Q: What does PBE0-D3(BJ)//ωB97X-D3(BJ) give for the gas-phase dissociative ionization e⁻ + Ru(EtCp)(dmpd) → Ru(EtCp)⁺ + dmpd + 2 e⁻ (dmpd: 2,4-dimethylpentadienyl) (remark: not checked against measurements)?
A: The thermochemical threshold energy at 0 K is 10.61 eV.